Computed values

2H-Si$_{0.5}$Ge$_{0.5}$; RPBE; calculated band gap: 0.5 eV; vs expt.: Si0.5Ge0.5 (alloy, amorphous): optical gap = 1.45 eV (film, hydrogenated a-Si,Ge:H, about 50 at.% Ge, glow discharge, Tauc plot)
GaIn$_{2}$N$_{3}$ (space group P3m1, no. 156), (11-20) surface, d$_{slab}$ = 6.8 Å; DFT-PBE (remark: doubtful: it includes the strain energy of another functional's geometry); γ$_{surf}$: 1.3 J/m2